Computed values

Compound; Symmetry; Case; Theory; Remark; Result
cubic CuIn4; Pm-3m; -; HISS+SOC; doubtful; N(E) within ~0.2 eV of E_F 0.333 states/eV per atom
KIn2TaSe4; I-42m; -; N12; -; "elastic stiffness constant C33 25.71 GPa; elastic stiffness constant C44 4.36 GPa; maximum phonon frequency at Γ (simulation cell) 274.1 cm-1; isotropic Poisson ratio (VRH) 0.305; polycrystalline longitudinal sound velocity 2.349 km/s; transverse acoustic velocity v_T in polycrystalline form 1.244 km/s"
orthorhombic Mg2CdZnTe2Se2; Pmm2; -; HSE06 hybrid DFT; -; theoretical bandgap 2.16 eV
InAl3P2As2; P-4m2; +2% uniaxial strain along [110]; DFT (PBEsol); -; mean atomic volume 23.0 Å³/atom
BaSr2ZnSi2O8; P-3m1; -2.25% biaxial strain in the (11-20) plane, other dimensions held; DFT (PBEsol); -; theoretical smallest direct gap 4.958 eV
tetragonal Al4NPAs2; P-4m2; -; DFT (PBEsol); -; "elastic stiffness constant C13 70.60 GPa; elastic stiffness constant C33 113.9 GPa; elastic stiffness constant C44 56.85 GPa; isotropic Poisson ratio (VRH) 0.282; empirical-model Hv 7.140 GPa; polycrystalline longitudinal sound velocity 6.737 km/s"
hexagonal La2PdCuGe2; P-6m2; -; DFT (PBEsol); -; "N(E) within ~0.2 eV of E_F 0.653 states/eV per atom; Voigt–Reuss–Hill shear modulus 36.10 GPa; E_Hill 95.27 GPa; elastic stiffness constant C11 157.2 GPa; elastic stiffness constant C12 84.82 GPa; elastic stiffness constant C13 61.05 GPa"
rhombohedral RuPt; R-3m; -; HSE06 hybrid DFT; -; mean atomic volume 14.2 Å³/atom
orthorhombic barium trisulfide; Aea2; -; WC; -; enthalpy of formation -1.10 eV/atom
trigonal TiAs2O6Cl2; P-3; -; SCAN0; -; theoretical bandgap 5.61 eV
tetragonal LiZn2GaS4; I-42m; -; r2SCAN meta-GGA; -; "ρ_calc 3.544 g cm⁻³; average nearest-neighbor distance ⟨d_NN⟩ 2.310 Å; a-axis lattice constant 5.451 Å; c lattice constant 10.59 Å; average distance from the S site to its 4 nearest neighbors 2.338 Å"
MgZn3S2Se2; R3m; -; GW (G0W0 from r²SCAN); -; theoretical smallest direct gap 2.929 eV
trigonal MgCd2S3; P3m1; biaxially strained by -1% in the (0001) plane; r2SCAN meta-GGA; -; mean atomic volume 24.2 Å³/atom
tetragonal La2InSn; P4/mmm; using the La2InGa cell parameters; HSE06 hybrid DFT; without LO-TO splitting; maximum zone-center phonon frequency (no LO-TO splitting) 123 cm-1
monoclinic MoSbAs; C2/m; -; DFT (PBEsol); -; enthalpy of formation -0.07 eV/atom
beta-tin; I41/amd; +0.5% uniaxial strain parallel to [100]; r2SCAN meta-GGA; -; "N(E) within ~0.2 eV of E_F 0.445 states/eV per atom; average v_F 13.20 10⁵ m/s; E(ε) − E(0) 0.132 meV/atom; longitudinal stress in uniaxial tension (+) or compression (−) 0.326 GPa"
TaW2B6; R-3m; -1% uniaxial strain along [11-20]; DFT (PBEsol); -; lowest optical phonon frequency at Γ (imaginary shown as negative) 108.0 cm-1
In4Al2PSb5; P3m1; -3% biaxial strain in the (0001) plane; r2SCAN meta-GGA; -; "a-axis lattice constant 4.318 Å; c lattice constant 22.44 Å; ρ_calc 5.283 g cm⁻³; average nearest-neighbor distance ⟨d_NN⟩ 2.672 Å; d_min(In–first shell) 2.563 Å; longest In–neighbour distance in the first coordination sphere 2.823 Å"
In5N2PSb2; Imm2; -; HSE06 hybrid DFT; -; N(E) within ~0.4 eV of E_F 0.069 states/eV per atom
Ge4SSeTe2; R3m; -; DFT (PBEsol); without LO-TO splitting; maximum zone-center phonon frequency (no LO-TO splitting) 306 cm-1
Al5P4As; I-4m2; -3.6% uniaxial strain along [100]; GFN1-xTB (tight binding); -; mean atomic volume 21.1 Å³/atom
PtCu3; Pm-3m; -; r²SCAN+rVV10; -; mean atomic volume 12.3 Å³/atom
MgTiRhAl; F-43m; -; DFT-LDA; -; incompressibility 150 GPa
monoclinic ScSbSeTe2; C2/m; -; r²SCAN+D3(BJ); -; mean atomic volume 30.0 Å³/atom